Simulation summary

Crystal & System & Method & Remark & E_B(Hf 4f7/2) (adsorbate-free surface E_vac = 0, calibrated to one experimental line) [eV] \\
\hline
amorphous HfO₂ with 6.7 F atoms/nm² & surface Hf atom (bonded to 4 O and 2 F, and to F of the adsorbate; 3.3 Å below the adsorbate-free surface's top heavy atom) beside intact adsorbed MoF6, adsorbate coverage of 0.84 per nm² & PBEsol ΔSCF on r2SCAN+rVV10 geometries & its lab check passed, but had no case like this; one small patch, and a learned potential made the glass; the surface is metastable, as it has a lower form; its calibration, in a metal, may not carry over; a bond of the surface opens; less sure for a transition metal in a compound & 22.30 \\